formula  space group  method  result
orthorhombic YNiPb  Pnma  r2SCAN meta-GGA  D$_{calc}$ 9.31 g/cm³; E$_{coh}$ 4.37 eV/atom; DOS at the Fermi level 0.495 per eV per atom
orthorhombic TlHgSbTe$_3$  Cmcm  r²SCAN+rVV10  enthalpy of formation -0.20 eV/atom